Computed values

Compound & Symmetry & Case & Theory & Remark & Result \\
\hline
hexagonal La2O3 & - & Bi(La), net spin moment: 1 μB for charge +1, 0 μB for charge 0 & HISS & one charge is never the lowest (negative U) & mass-weighted displacement ΔQ between the charge states (+1/0) 2.50 amu^½ Å; largest displacement of an atom between the charge states (+1/0) 0.13 Å \\
polar orthorhombic HfO2 & Pca2_1 & Ta(Hf)–Zr(Hf) pair, charge 0, spin 1/2, about C1 symmetry, nucleus: Zr with 7 O at 2.04 to 2.28 Å, part of the defect, 3.77 Å from the atom with the most spin & DFT-HSE06 & not checked against measurements; the electron may be partly the host's own & quadrupole coupling eQVzz/h of ⁹¹Zr 18.5 MHz; field-gradient asymmetry η 0.87 \\
In-Ga-Zn oxide (amorphous, 1:3:6 metal atomic ratio) & - & no defects & r²SCAN ΔSCF & such values missed their lab check; a learned potential made the glass & change in the mean binding-energy difference O 1s less Ga 2p (relative to crystalline β-Ga2O3, mean over 8 quenched samples) -0.20 eV; change in the mean binding-energy difference O 1s less Ga 2p (relative to crystalline β-Ga2O3, lowest of 8 quenched samples) -0.28 eV; change in the mean binding-energy difference O 1s less Ga 2p (relative to crystalline β-Ga2O3, highest of 8 quenched samples) -0.13 eV; scatter (1σ) of the change in the mean binding-energy difference O 1s less Ga 2p (over 8 quenched samples) 0.05 eV; change in the mean binding-energy difference O 1s less In 3d (relative to crystalline In2O3, mean over 8 quenched samples) 0.24 eV; change in the mean binding-energy difference O 1s less In 3d (relative to crystalline In2O3, lowest of 8 quenched samples) 0.07 eV \\
amorphous indium zinc oxide (In:Zn = 1:1 in atomic ratio) with interstitial fluorine & - & mean over 5 sites with 1 In + 2 Zn around the defect's anion, Fermi level at the conduction band minimum, against ½F2 & DFT-HSE06 & a learned potential made the glass; not checked against measurements & formation energy (charge -1) -2.85 eV \\
α-cristobalite SiO2(101) surface with 4.9 single silanol groups/nm² & - & reaction O-AlEt2* + H2O2 → O-AlEt(OOH)* + C2H6 (co-reactant's ligand exchange; following O-H* + AlEt3 → O-AlEt2* + C2H6; the grafted Al is bonded to one O and one OH of the surface), simulation box cross-sectional area: 1.63 nm2 & HSE06-D3(BJ)//r²SCAN+rVV10 & not checked against measurements; includes a rearrangement after desorption & desorption energy of the gaseous product -0.06 eV \\
cubic GaAs & - & Co(i), q = +1, spin state 2S = 2 & DFT-PBEsol & - & distance from Co to Ga (the 4 nearest Ga) 2.55 Å; stretching force constant between Co and Ga (the 4 nearest Ga) 2.2 eV/Å²; distance from Co to As (the 6 nearest As) 2.82 Å; stretching force constant between Co and As (the 6 nearest As) 0.5 eV/Å² \\
amorphous In-Ga-O with In:Ga = 1:1 & - & O atom (bonded to 3 Ga; 3.20 Å from the defect) at interstitial H (charge +1; as a hydroxyl; nearest metals Ga at 2.4 Å, Ga at 2.7 Å, In at 2.8 Å, In at 2.8 Å and In at 2.8 Å) & HSE06 on r²SCAN geometries & such values missed their lab check; a learned potential made the glass & quadrupole coupling C_Q of ¹⁷O 5.40 MHz \\
a-InGaZnO4 surface at a coverage of 6.9 OH/nm² & - & band of the bend of OH bonded to Mo (mixed with the torsion of OH bonded to Mo; one mode per cell) at the reacting site after the step O-MoO2Cl* + H2O → O-MoO2(OH)* + HCl (earlier: MoO2Cl2 binds at O-H and loses Cl as HCl), computational cell 1.2 nm² in area & r²SCAN+rVV10 & one small patch, and a learned potential made the glass; the product may have lower forms & share of the named motion in the band 54 % \\
wurtzite ZnO with Cd on 8.33% of the cation sites & - & (0001) film at 0% biaxial strain, one quasi-random Zn44Cd4O48 cell & r²SCAN+rVV10 & not checked against measurements & lattice constant a 3.257 Å; lattice constant c 5.233 Å \\
adsorbate-free Ni(111) & - & Cl atom (bonded to 3 Ni of the surface) of the adsorbed product of the step MoO2Cl2 → MoO2Cl* + Cl*, at a coverage of 1.20/nm² & r²SCAN ΔSCF on r²SCAN+rVV10 geometries & its lab check passed, but had no case like this; the product may have lower forms & core-level Cl 2p3/2 binding energy (from the Fermi level, calibrated to one measured line) 198.60 eV \\
tungsten-doped GeO2 in the rutile (P42/mnm) structure (W on 4.17% of Ge sites, 1.5×10²¹ W atoms per cm³) & - & periodic array of neutral dopants, at the undoped r2SCAN lattice, site symmetry mmm & DFT-r2SCAN & not checked against measurements; another form is close in energy, and other methods may prefer it & mean nearest-neighbor distance of W 1.984 Å; shortest nearest-neighbor distance of W 1.966 Å; longest nearest-neighbor distance of W 1.993 Å; displacement of W from the lattice site 0.00 Å; magnetic moment per dopant 1.93 μB; mean nearest-neighbor distance of the replaced atom in the undoped host 1.888 Å \\
In-Ga-Zn oxide (amorphous, 1:4:1 metal atomic ratio) & - & O atom (bonded to 1 In and 3 Ga; 3.53 Å from the defect) at an O vacancy (charge +2; the missing O was bonded to 1 In, 1 Ga and 1 Zn; nearest metals Ga at 2.4 Å, Zn at 2.6 Å, In at 2.6 Å, Ga at 2.8 Å and Ga at 2.9 Å) & LAK on r²SCAN geometries & such values missed their lab check; a learned potential made the glass & quadrupole coupling C_Q of ¹⁷O -1.34 MHz \\